Computed values

When a random alloy of Sn0.489Ca0.511Te (Fm-3m) is calculated with r²SCAN+rVV10, the formation energy is -1.09 eV/atom.
When a Zr-for-In substitution adjacent to a C-for-O substitution in bixbyite In2O3 (Ia-3) is calculated with r2SCAN, the metastable transition level above valence band (+4/+3) is 1.07 eV and the metastable transition level above valence band (+1/0) is 1.54 eV.
When an Al-for-Si substitution in Zn2SiO4-III is calculated with r²SCAN with HSE06 band edges (remark: further charges may be stable), the transition level above valence band (0/-1) is 1.93 eV and the transition level below conduction band (0/-1) is 2.78 eV.
When a vacancy on the O sublattice in Ca2ThSi8O20 (I422) (site 16k at 0.05 0.25 0.37) is calculated with r²SCAN with HSE06 band edges (remark: further charges may be stable), the transition level above valence band (+2/0) is 2.74 eV and the transition level below conduction band (+2/0) is 4.05 eV.